Crystal  Space group  System  Method  Result
beta-copper monochloride  -  (0001) plane strained biaxially by +2%, remaining dimensions unchanged  GFN1-xTB (tight binding)  energy relative to the unstrained cell 6.452 meV/atom; mean in-plane stress, positive in tension 2.381 GPa
NiFeB$_2$  Amm2  ε = +1.5% along [100], all other strain components zero  PET-OMat-S (machine-learned potential)  energy relative to the unstrained cell 2.265 meV/atom; uniaxial stress, positive in tension 5.970 GPa